ordered Ta0.2Nb0.8N [#166] by DFT-r2SCAN => formation energy -1.1 eV/atom
ordered In0.4Ga0.6Sb [#8] by DFT-HSE06 => formation energy -0.2 eV/atom
MnBi2FeO6 [#148] by vdW-DF-C09 => formation energy -1.5 eV/atom
Ca8Rh [#225] by DFT (LDA) => formation energy -0.2 eV/atom
In5GaSb3As3 [#8] by DFT-r2SCAN => formation energy -0.3 eV/atom
PtFe2Ni5 [#65] by DFT (LDA) (remark: doubtful: it includes the strain energy of another functional's geometry) => formation energy -0.1 eV/atom
Fe2Sb3 [R-3c] by MACE-MPA-0 (machine-learned potential) => formation energy 0.0 eV/atom
Er2CuO4 [I4/mmm] by SevenNet-l3i5 (machine-learned potential) => formation energy -2.7 eV/atom
KCu2PSe4 [#23] by DFT-r2SCAN => formation energy -0.4 eV/atom
Ag12In3Au [#42] by PET-MAD-S 1.6 (machine-learned potential) => formation energy 0.0 eV/atom
YPt7 [#225] by PET-OMAD-S (machine-learned potential) => formation energy -0.5 eV/atom
SbAsSe4 [#2] by rev-vdW-DF2 => formation energy -0.1 eV/atom
Ag3AuIn8 [#98] by DFT-r2SCAN => formation energy -0.1 eV/atom
NaCu2VSe4 [#111] by DFT-HSE06 => formation energy -0.8 eV/atom
Sn4GeS4Se6 [#156] by MACE-MPA-0+D3(BJ) (machine-learned potential) => formation energy -0.4 eV/atom
TaCu2 [#71] by RPA@PBEsol (remark: doubtful: it includes the strain energy of another functional's geometry) => formation energy 0.1 eV/atom
MgLa2Co2 [#65] by WC (remark: doubtful: it includes the strain energy of another functional's geometry) => formation energy 0.0 eV/atom
Hg4PbSe2Te3 [R3m] by DFT-r2SCAN => formation energy -0.2 eV/atom
Nb2WAl12 [#8] by TM (remark: doubtful: it includes the strain energy of another functional's geometry) => formation energy -0.2 eV/atom
Ni2AgPt4 [#44] by PET-OMat-S (machine-learned potential) => formation energy 0.0 eV/atom
NbSn [Pm-3m] by DFT-PBEsol => formation energy 0.0 eV/atom
Sc3MoCo4 [#123] by BEEF-vdW (remark: doubtful: it includes the strain energy of another functional's geometry) => formation energy -0.2 eV/atom
Hg4STe3 [P3m1] by vdW-DF-cx => formation energy -0.2 eV/atom
Fe5Ge [#164], spin-polarized, FM by DFT-PBEsol => formation energy -0.1 eV/atom
Sr2ScAuS6 [Fm-3m] by DFT-PBEsol => formation energy -1.0 eV/atom
CdIrLi2 [#139] by DFT-PBEsol => formation energy 0.0 eV/atom
ZrMo2C2 [#71] by SCAN+rVV10 (remark: doubtful: it includes the strain energy of another functional's geometry) => formation energy -0.4 eV/atom
PbMg5Se6 [#12] by DFT-r2SCAN => formation energy -1.3 eV/atom
KTlCdSnS4 [#23] by DFT-r2SCAN => formation energy -0.8 eV/atom
BaScCuS3 [#63] by DFT-r2SCAN => formation energy -1.9 eV/atom
NaAg3SnTe4 [#215] by SevenNet-l3i5 (machine-learned potential) => formation energy -0.2 eV/atom
Ti6Co5Pd [#71] by DFT-PBEsol => formation energy -0.4 eV/atom